Simulation summary

The band of the C-O stretch of O bonded to C and Hf (mixed with the rock of CH3 bonded to C; the lower in wavenumber of 2 such; 2 modes per cell) at the reacting site after the step O-H* + Hf(OiPr)4 → O-Hf(OiPr)3* + iPrOH on α-cristobalite SiO2(101) surface with 4.9 single silanol groups per nm² (simulation cell of 1.6 nm²) was studied in DFT (PBEsol) (remark: not checked against measurements; another conformer than in r2SCAN+rVV10; the product may have lower forms; rough, from few k-points), where its integrated IR absorption intensity per cell, summed over both in-plane polarisations equals 170 km/mol.